The reaction O-H* + ZrCp(NMe2)3 → O-Zr(C5H5)(NMe2)2* + HNMe2 (ZrCp(NMe2)3 = (cyclopentadienyl)tris(dimethylamido)zirconium) on amorphous HfO2 with 6.7×10¹⁴ OH/cm² (slab cell with a surface area of 1.19 nm²) was studied in rev-vdW-DF2//r2SCAN+rVV10 (remark: not checked against measurements; one patch of a glass that a learned potential made), where its reaction energy before product desorption, relative to the separated reactants equals -1.32 eV, its E(separated products) − E(separated reactants) equals -0.89 eV, its reaction energy between isolated reactants and isolated products, surface annealed equals -1.01 eV and its energy of desorption of the volatile product equals 0.43 eV.
the reaction Mo(PhEt)2* → Mo(PhEt)* + PhEt* on Mo(110) (PhEt: ethylbenzene) was studied in r2SCAN+rVV10//rev-vdW-DF2 (remark: this method puts whole depositions too far uphill), where its reaction energy for separately adsorbed reactants and products equals -3.56 eV.
Within rev-vdW-DF2, the bond scission of adsorbed CH2CHCHCH2O that gives CH2CHCHCH2* and O* on ruthenium (10-11) (remark: not checked against measurements) is found to have a reaction energy for separately adsorbed reactants and products of -0.82 eV.
The reaction [C2H2N3]* + MoO2Cl2 → Cl* + [C2H2N3]MoO2Cl* at a full inhibitor layer of 1,2,4-triazole (bound by triazole → C2H2N3* + ½ H2; 5.6 per nm²), less one molecule per cell, on bare TiN(100) (1.78 nm² cell) was studied in optB88-vdW//r2SCAN+rVV10 (remark: not checked against measurements; in the adsorbed product the ligand only bridges to the surface), where its reaction energy before product desorption, relative to the separated reactants equals -2.22 eV.
the bond scission of adsorbed CH2CHCHC that gives CHCHCHC* and H* on tungsten (110) was studied in rev-vdW-DF2 (remark: not checked against measurements), where its reaction energy for separately adsorbed reactants and products equals -0.79 eV.
Within RPBE//r2SCAN+rVV10, the reaction aniline → NHPh* + H* (by N-H scission) on bare Cu(110) slab (slab cell with a surface area of 1.08 nm²) (remark: not checked against measurements) is found to have a reaction energy from the separated reactants to the adsorbed products, with the surface annealed of 0.80 eV.
Within rev-vdW-DF2//r2SCAN+rVV10, the reaction O-H* + Hf(MeCp)2Me(OMe) → O-Hf(MeCp)2(OMe)* + CH4 (Hf(MeCp)2Me(OMe) = methoxo(methyl)bis(methylcyclopentadienyl)hafnium) at a full inhibitor layer of trimethoxy(propyl)silane (bound by Si(nPr)(OMe)3 + H* → SiC5H13O2* + CH4O; 2.8 per nm²), less one molecule per cell, on amorphous SiO2 with 4.1×10¹⁴ OH/cm² (slab cell with a surface area of 1.45 nm²) (remark: not checked against measurements; one patch of a glass that a learned potential made; the separated products may be too high; the slab has a lower form) is found to have an E(separated products) − E(separated reactants) of -1.43 eV.
Within rev-vdW-DF2, the reaction Rh(cod)(Cp)* → Rh(cyclo[CCHCHCHCH])(cod)* + H* on Rh(211) (cod: 1,5-cyclooctadiene) (remark: this method puts whole depositions too far uphill) is found to have a reaction energy for separately adsorbed reactants and products of -1.13 eV.
CNC(CH2)NC* → CNCNC* + CH2* on Ni(111) was studied in optB88-vdW//rev-vdW-DF2 (remark: not checked against measurements), where its reaction energy for separately adsorbed reactants and products equals 1.65 eV.
Within RPBE//rev-vdW-DF2, the reaction CH* + O* → OH* + C* on Ir(211) (remark: not checked against measurements) is found to have a reaction energy for separately adsorbed reactants and products of 0.39 eV.
The reaction B-O + H2O → B-OH + H-O of one molecule with one B-O bond in borosilicate glass with four B to 15 Si (modelled as Si30B8O72) (at one 1.36 Å bond picked for a low transition state, with the attacked B bonded to 3 O, and the leaving O to 1 B and 1 Si at an angle of 141° to the bond) was studied in PBE0-D3(BJ) on r2SCAN+rVV10 geometries (remark: the same calculation in r2SCAN+rVV10 missed its lab check on reaction energies; the glass is a bond-switching model), where its ΔEr with respect to the isolated gas molecule and the empty glass host (exothermic if < 0) equals -0.49 eV.
The etch step (*Si)2(*SiCl)GeCl + Cl(g) → Ge-Cl-Si, with the radical bridging the two atoms whose bond has parted (Cl• breaking the Ge-Si dimer bond, from the Ge side; Ge in place of the reacting Si atom) on dimer-reconstructed Si(100)-(2×1) surface with each dimer atom capped by one Cl (A = 1.18 nm² per surface cell) was studied in rev-vdW-DF2//r2SCAN+rVV10 (remark: not checked against measurements; its electronic state is in doubt; other bonds change too; without the halogen atom's spin-orbit coupling), where its reaction energy relative to the separated reactants equals -1.51 eV.